| Formula | System | Theory | Remark | IP [eV] |
|---|---|---|---|---|
| lead iodide | free-standing 2D crystal, bilayer, parallel stacking, I over Pb | r²SCAN+D3(BJ) | - | 6.6 |
| SnSSe | free-standing 2D crystal, 2L, θ = 180°, Se atop Se | revPBE+D3 | doubtful | 6.6 |
| BiSbSe3 | free-standing 2D crystal, parallel-stacked bilayer with Se directly above non-interfacial Se | PBE+D3(BJ) | doubtful | 5.4 |
| molybdenum disulfide | free-standing 2D crystal, bilayer, parallel stacking, S over S | r²SCAN+rVV10 | - | 5.9 |